Simulation summary

NbPd12Sn3 (P4/mmm, #123), As atom occupying a Sn lattice site (site 2 of 2), 1 in 6
functional: GGA-PBEsol
ΔE_sub: 1.46 eV